DFT results

We ran r²SCAN on the polar o-phase of ZrO2 (Pca2_1) with Ge substituting 3.12% of the cations and 1.56% of the O sites left vacant without charge compensation (no applied stress, random alloy modelled by one Zr31GeO63 SQS, single-domain, axis convention: 1 the longest axis, 3 parallel to P on the fluorite-referenced branch) (remark: not checked against measurements) and found that its 33 component of the piezoelectric strain tensor d is -2.2 pm/V, its 31 component of the piezoelectric strain tensor d is -3.8 pm/V, its 32 component of the piezoelectric strain tensor d is -3.3 pm/V, its 15 component of the piezoelectric strain tensor d is -5.0 pm/V, its 24 component of the piezoelectric strain tensor d is 8.8 pm/V and its effective piezoelectric coefficient d33,f of a clamped film along c is -4.22 pm/V.
When a Zn atom (bonded to 4 O at 1.99 to 2.14 Å) in amorphous InGaZnO4 cooled from the melt at 3 K/ps (quenched sample no. 2, free of defects) is calculated with r²SCAN (remark: such values missed their lab check; a learned potential made the glass), the QCC C_Q for Zn-67 is -6.8 MHz and the quadrupolar asymmetry parameter ηQ is 0.69.
We ran HSE06 on r2SCAN geometries on a hydroxyl's O at interstitial H (charge -1; with two electrons trapped on metals) in non-crystalline In-Zn oxide of metal composition In:Zn = 1:3 (remark: such values missed their lab check; a learned potential made the glass; most sites may ionize in a larger cell; some sites include a lasting rearrangement of the glass; most sites are probably less stable than at charge +1) and found that its mean absolute nuclear quadrupole coupling constant C_Q of oxygen-17 across 16 sites is 4.81 MHz, its unsigned ¹⁷O QCC (C_Q), min. over 16 sites is 2.01 MHz, its maximum absolute nuclear quadrupole coupling constant C_Q of oxygen-17 among 16 sites is 6.96 MHz, its 1σ dispersion in the magnitude of C_Q (e²qQ/h) for ¹⁷O over 16 sites is 1.34 MHz, its ¹⁷O NMR quadrupolar coupling magnitude abs(C_Q), averaged over the 8 sites with 1 O–In and 2 O–Zn bonds each is 4.68 MHz and its size of the quadrupole coupling C_Q of ¹⁷O (mean over the 3 sites where it's bonded to 3 Zn) is 4.49 MHz.
We ran rev-vdW-DF2 on solid C12H28GeO4 (SMILES CC(C)[O][Ge]([O]C(C)C)([O]C(C)C)[O]C(C)C) (molecular solid, space group: I41/a, formula units per primitive cell: 2) (remark: this method missed its lab check on differences between like compounds) and found that its zero-point energy difference (gas − solid) is -3.8 kJ mol⁻¹.
When the LaCl⁺ + Cl + 2e⁻ channel in electron ionization of gaseous LaCl2 is calculated with PBE0-D3(BJ)//ωB97X-D3(BJ) (remark: not checked against measurements), the minimum energy thermochemically required for the reaction at 0 K is 10.86 eV.
When the initial uptake of dichlorobis(cyclopentadienyl)hafnium after the inhibitor aniline (100 Pa; a layer with a one-molecule gap in each cell wherever it stays) on bare W(110) against amorphous Si3N4 having 4.3 NH2 and 4.3 NH sites per nm² (10 Pa precursor partial pressure) is calculated with transition-state theory on r2SCAN+rVV10 (no better than guessing on published processes) (remark: this method missed its lab check on sticking probabilities; first steps on ideal surfaces, not a film's selectivity; one patch of a glass that a learned potential made; the reference surface relaxed to a lower form; the slab has a lower form; this approach missed its lab check on selectivity; uptake on W(110) may be too high), the orders of magnitude by which uptake on W(110) is faster than on Si3N4 at 150 °C is 8.2 and the orders of magnitude by which uptake on W(110) is faster than on Si3N4 at 250 °C is 7.1.
We ran ωB97M-V with measured sublimation enthalpies on the reaction MoO2(acac)2(g) + 4 HCHO(g) → Mo(s) + 2 C2H2(g) + 10 CO(g) + 9 H2(g) (acac: acetylacetonate) (remark: this method missed its lab check) and found that its enthalpy of reaction at 298 K is 10.54 eV.
We ran rev-vdW-DF2 on CH3N(C)CH2CH2N(CH2)CH3 on Al/Co-terminated CoAl(110) (remark: this method missed its lab check) and found that its ΔEf (vs. CH4(g), NH3(g), H2(g)) is 4.82 eV.
When the Pt_Hf defect in HfZrO4 (HZO) (Pc) (total magnetic moment 1 μB for q = -5 and 0 μB for q = -6) is calculated with HSE (remark: it has rearranged away from the named sites; one charge is never the lowest (negative U); an unsure charge correction), the (-5/-6) CTL above the VBM is 4.19 eV and the (-5/-6) CTL below the CBM is 1.43 eV.
When the O_i defect in cubic diamond (carbon) (in the energetically most favorable arrangement on its migration route) is calculated with HSE (remark: the same calculation in r2SCAN missed its lab check), the minimum principal component of the elastic dipole tensor for q = 0 (positive = expansive) is 7.1 eV, the P2 (q = 0), elastic dipole tensor eigenvalue with P1 ≤ P2 ≤ P3 (positive for expansion) is 10.3 eV and the largest principal value of the elastic dipole tensor in charge state 0 (positive for lattice expansion) is 67.3 eV.
We ran PBE0-D3(BJ) on gaseous Ba(OAc)2 and found that its shortest Ba-O bond in the coordination sphere of the central atom is 2.576 Å, its largest Ba-O separation between central Ba and a ligand O is 2.587 Å, its partial charge on the central Ba from IAO population analysis is 1.89 e and its QTAIM charge on the central Ba is 1.71 e.
When the band of the antisymmetric Mo-Cl stretch of Cl bonded to Mo (one mode per cell) at the reacting site after the step O-MoCl4* + H2O → O-MoCl3(OH)* + HCl (earlier: MoCl5 binds at O-H and loses Cl as HCl) on (101) surface of α-cristobalite SiO2 with 4.9 Q³ silanols/nm² (A_cell = 1.6 nm²) is calculated with r2SCAN+rVV10 (remark: the product may have lower forms), the ⟨d⟩ of the stretching bonds is 2.280 Å and the longitudinal Cartesian force constant between the bonded atoms is 12.0 eV/Å².
When the aqueous cleavage of the Si-O bond of SiF3-OSiH3 (a cluster model of SiO2) by H3PO4 (3 further explicit waters, etchant at 1 mol/L, associative path) is calculated with ωB97M-V/C-PCM//B3LYP-D4 (remark: this method missed its lab check), the overall free-energy barrier ΔG‡ (25 °C, largest climb from the reactants or any earlier minimum) is 56.8 kJ mol⁻¹ and the log10 of the per-bond transition state theory rate in s⁻¹ at 25 °C in 1 M etchant is 2.8.
We ran transition-state theory on rev-vdW-DF2//r2SCAN+rVV10 on the reaction [C4H9S]* + Hf(OtBu)4 → OtBu* + [C4H9S]Hf(OtBu)3 (Hf(OtBu)4 = tetrakis(tert-butoxo)hafnium) at a full inhibitor layer of butanethiol (bound by BuSH → C4H9S* + ½ H2; 5.7 per nm²), less one molecule per cell, on bare ruthenium(0001) (A = 1.57 nm², P = 10 Pa) (remark: not checked against measurements; a surface atom is drawn up, over an unknown barrier; an inhibitor lifts off the surface, over an unknown barrier; from a constrained structure, not a true saddle; the final products' energy is unknown; with estimated vibrations) and found that its log10 of the site-normalized net reaction rate in s⁻¹ at 150 °C, with competing channels neglected is -77.7, its log10 of the site-normalized net reaction rate in s⁻¹ at 250 °C, with competing channels neglected is -63.9 and its log10 of the site-normalized net reaction rate in s⁻¹ at 350 °C, with competing channels neglected is -54.5.
We ran r2SCAN+rVV10 on a Hf atom (bonded to 4 O, and to N of the surface) of intact adsorbed Hf(OMe)4 on NH2/NH-terminated β-Si3N4(0001) with 6.0 NH2 nm⁻² and 6.0 NH nm⁻² (0.67 nm⁻² coverage) and found that its minimum Hf–O bond length is 1.93 Å, its longest Hf–O bond length is 2.00 Å, its bond length between adsorbate Hf and surface N is 2.34 Å and its height above the topmost non-hydrogen atom of the adsorbate-free surface is 2.3 Å.
We ran r2SCAN+rVV10 + harmonic transition-state theory on rescaled r2SCAN geometries and vibrations on O migration by the interstitial mechanism in TiAl (P4/mmm) (in the fastest direction, nearly isotropic, under 1 bar each of H2O and H2, as if the solution stayed dilute and no compound formed) (remark: not checked against measurements; run without spin, though r2SCAN would give the crystal moments; a lower path may have been missed; reaching this path from the most stable site may cost more; beyond the dilute limit, so only a formal value) and found that its log10 permeability in atoms/(m·s) at 100 °C is 22.6, its log10 permeability in atoms/(m·s) at 400 °C is 21.7 and its log10 permeability in atoms/(m·s) at 800 °C is 21.5.